Simulation summary

SiO₂(101) (α-cristobalite, 4.9 single silanols/nm²), band of the C-H stretch of CH2 bonded to C and N (the higher in wavenumber of 2 such; one mode per cell) at the reacting site before the step O-Hf(NEtMe)(OH)2* + H2O → O-Hf(OH)3* + HNEtMe (earlier: Hf(NEtMe)4 binds at O-H and loses NEtMe as HNEtMe, then H2O replaces the grafted group's NEtMe with OH, releasing HNEtMe (twice)), simulation cell of 1.6 nm²
functional: r²SCAN+rVV10
remark: not checked against measurements
IR intensity per cell with the field normal to the surface: 0.7 km/mol